DFT results

When HI adsorbed on Mo(110) precovered with 2.9 (CH3)3CN per nm² (1.75 nm² cell) is calculated with rev-vdW-DF2 (remark: this method missed its lab check on clean surfaces; an adsorbed state may be short-lived; the clean surface's cell may differ in width), the change in E_ads with respect to the pristine surface (positive = less strongly bound) is 0.26 eV.
We ran rev-vdW-DF2 on adsorbed CH₃OH on Me-amd-precovered (2.5 nm⁻²) Ir(111) (1.61 nm² cell, Me-amd: N,N'-dimethylacetamidinate) (remark: this method missed its lab check on clean surfaces; the clean surface's cell may differ in width; it binds differently on the clean surface) and found that its change in E_ads with respect to the pristine surface (positive = less strongly bound) is 0.01 eV.